Simulation summary

We ran HSE06@PBE on tetragonal ordered Mg$_{0.5}$Hg$_{0.5}$Se [P$\bar{4}$m2] (on the lattice of MgCdSe2) and found that its calculated energy gap is 1.51 eV.
When trigonal ordered SbP$_{1.5}$As$_{0.5}$Al [P3m1] is calculated with GGA-PBEsol, the average volume per atom is 25.0 Å3/atom.